Calculated properties

Compound & Symmetry & Functional & Remark & Alloy formation enthalpy from the Fm$\bar{3}$m parent compounds MgRh$_{2}$Si and MgRh$_{2}$Al [meV atom⁻¹] \\
\hline
AlMg$_{2}$Rh$_{4}$Si & P4/mmm, No. 123 & r2SCAN+D3(BJ)-ATM+SOC & doubtful: it includes the strain energy of another functional's geometry & -37.55 \\